Simulation summary

Crystal; System; Method; Remark; Core-level O 1s binding-energy shift (relative to O bonded to C and Si in gaseous Si(OEt)4) [eV]
bare amorphous InGaZnO4; "O atom (bonded to C and Si; O-C 1.41 Å, O-Si 1.69 Å) of intact adsorbed Si(OEt)4, coverage 0.86 per nm²"; PBEsol ΔSCF on r²SCAN+rVV10 geometries; "not checked against measurements; one small patch, and a learned potential made the glass; at best metastable, as a reacted form is lower"; -0.55